{"compound": "(100) crystal plane of beta-phase ZrF4, as a surface", "system": "reaction ZrCl3* + F* + HCl(g) → ZrCl4* + HF(g) at a top Zr atom (originally bonded to 6 F), 1.54 nm² cell", "method": "ωB97M-V//r²SCAN+rVV10", "remark": "not checked against measurements; a state may be metastable", "energy change on ligand uptake [eV]": 0.82}
{"compound": "4-cation-layer unsupported (011) slab of polar Pmn2_1 HfO2", "system": "indexed on a 3.4 × 5.1 × 3.8 Å cell, bare, faces named by its polarization as cut", "method": "r²SCAN+rVV10", "remark": "not checked against measurements; the film left that phase as it relaxed, and what it became depends on the search", "layer-resolved ECoN, cation layer 1 from the positive (P+) polar surface": 5.8, "layer-resolved ECoN, cation layer 2 from the positive (P+) polar surface": 6.7, "layer-resolved ECoN, cation layer 3 from the positive (P+) polar surface": 6.7, "layer-resolved ECoN, cation layer 4 from the positive (P+) polar surface": 5.8}